Simulation summary

HISS predicts that the (100) surface of HfNb2Ga2 in P4/mbm (17.5 Å film) (remark: doubtful: it includes the strain energy of another functional's geometry) has a surface energy of 2.82 J/m2.